Zr4Ga5 in I4/mmm, No. 139
functional: DFT-r2SCAN
London penetration depth without defects: 65 nm
coherence length without defects in r2SCAN, with any correction for spin-orbit coupling: 744 nm
product of λ and the phonons' mean square energy in r2SCAN, with any correction for spin-orbit coupling: 141 meV²
logarithmic mean energy of the phonons that couple in r2SCAN, with any correction for spin-orbit coupling: 15.3 meV

BaPd3Ge in Imma, No. 74
functional: DFT-r2SCAN
London penetration depth without defects: 67 nm
coherence length without defects in r2SCAN, with any correction for spin-orbit coupling: 1464 nm
product of λ and the phonons' mean square energy in r2SCAN, with any correction for spin-orbit coupling: 71 meV²
logarithmic mean energy of the phonons that couple in r2SCAN, with any correction for spin-orbit coupling: 9.8 meV

LaSc2O4 in Cmcm, No. 63
functional: DFT-r2SCAN
London penetration depth without defects: 80 nm
coherence length without defects in r2SCAN, with any correction for spin-orbit coupling: 3967 nm
product of λ and the phonons' mean square energy in r2SCAN, with any correction for spin-orbit coupling: 483 meV²
logarithmic mean energy of the phonons that couple in r2SCAN, with any correction for spin-orbit coupling: 29.7 meV

ZrNb5C4 in C2/m, No. 12
functional: DFT-r2SCAN
London penetration depth without defects: 79 nm
coherence length without defects in r2SCAN, with any correction for spin-orbit coupling: 400 nm
product of λ and the phonons' mean square energy in r2SCAN, with any correction for spin-orbit coupling: 596 meV²
logarithmic mean energy of the phonons that couple in r2SCAN, with any correction for spin-orbit coupling: 22.0 meV

LaScSi3 in Cmcm, No. 63
functional: DFT-r2SCAN
London penetration depth without defects: 72 nm
coherence length without defects in r2SCAN, with any correction for spin-orbit coupling: 2577 nm
product of λ and the phonons' mean square energy in r2SCAN, with any correction for spin-orbit coupling: 305 meV²
logarithmic mean energy of the phonons that couple in r2SCAN, with any correction for spin-orbit coupling: 23.2 meV